Simulation summary

Within DFT-r2SCAN, CuF<sub>3</sub> (P6<sub>3</sub>22, no. 182) (-3% (10-10) biaxial strain) is found to have a strain energy per atom of 9.596 meV atom⁻¹ and an avg. in-plane stress (+ = tension) of -4.830 GPa.
Within DFT-HSE06, BaPdCuGa (R3m) (-3% biaxial strain in the (0001) plane) (remark: doubtful) is found to have a strain energy per atom of 21.13 meV atom⁻¹.
2H-SnS<sub>2</sub> (ε = -3% along [1-100], all other strain components zero) was studied in rev-vdW-DF2, where its strain energy per atom equals 8.782 meV atom⁻¹ and its uniaxial stress (+ tensile, − compressive) equals -4.003 GPa.
SnGe3Si6 (R3m) (+2.4% biaxial strain in the (0001) plane, other dimensions held) was studied in DFT-r2SCAN, where its strain energy per atom equals 15.53 meV atom⁻¹ and its avg. in-plane stress (+ = tension) equals 4.410 GPa.
Within DFT-r2SCAN, ilmenite-type MgSiO<sub>3</sub> (uniaxial strain ε = +0.75% along [1-100]) is found to have a strain energy per atom of 0.592 meV atom⁻¹ and a uniaxial stress (+ tensile, − compressive) of 2.878 GPa.
corundum-type In<sub>2</sub>S<sub>3</sub> (+0.5% (10-10) biaxial strain) was studied in PET-MAD-S 1.6+D3(BJ) (machine-learned potential), where its strain energy per atom equals 0.412 meV atom⁻¹ and its avg. in-plane stress (+ = tension) equals 0.588 GPa.
Within PBEsol+D3(BJ), AlBAs<sub>2</sub> (P-4m2, no. 115) (-1.5% (001) biaxial strain) is found to have a strain energy per atom of 4.615 meV atom⁻¹ and an avg. in-plane stress (+ = tension) of -2.840 GPa.
Within PET-OMAD-S (machine-learned potential), ReB<sub>2</sub> (R-3m, no. 166) (-1.6% (10-10) biaxial strain) is found to have a strain energy per atom of 10.13 meV atom⁻¹ and an avg. in-plane stress (+ = tension) of -11.48 GPa.
Within DFT-r2SCAN, Al5As2P3 (R3m) (+0.75% biaxial strain in the (0001) plane) is found to have a strain energy per atom of 1.413 meV atom⁻¹ and an avg. in-plane stress (+ = tension) of 1.391 GPa.
MgCdPbZnSe<sub>4</sub> (I-4, no. 82) (uniaxial strain ε = +2% along [110]) was studied in DFT-PBEsol, where its strain energy per atom equals 0.381 meV atom⁻¹ and its uniaxial stress (+ tensile, − compressive) equals 0.210 GPa.
Within DFT (LDA), wurtzite InN (+4.5% shear deformation between [1-100] and [0001]) is found to have a strain energy per atom of 4.684 meV atom⁻¹ and a shearing stress of 2.233 GPa.
Pt2Mo-type VNi2 (Immm) (+1% uniaxial strain along [001]) was studied in PET-OMAD-S (machine-learned potential), where its strain energy per atom equals 1.028 meV atom⁻¹ and its uniaxial stress (+ tensile, − compressive) equals 2.844 GPa.
Within MACE-MPA-0 (machine-learned potential), Cu2SnS3 (Imm2) (-1% biaxial strain in the (001) plane) is found to have a strain energy per atom of 0.788 meV atom⁻¹ and an avg. in-plane stress (+ = tension) of -0.629 GPa.
SnO (Pmn2<sub>1</sub>, no. 31) (+3.6% shear deformation between [100] and [001]) was studied in rVV10, where its strain energy per atom equals 1.697 meV atom⁻¹ and its shearing stress equals 0.762 GPa.
AgAlSiSe<sub>4</sub> (I-4, no. 82) (uniaxial strain ε = -2% along [001]) was studied in DFT-PBEsol, where its strain energy per atom equals 0.841 meV atom⁻¹ and its uniaxial stress (+ tensile, − compressive) equals -0.551 GPa.
Within MACE-MPA-0+D3(BJ) (machine-learned potential), pyrite-type SiN<sub>2</sub> (ε = +1.5% along [110], all other strain components zero) is found to have a strain energy per atom of 3.204 meV atom⁻¹ and a uniaxial stress (+ tensile, − compressive) of 9.020 GPa.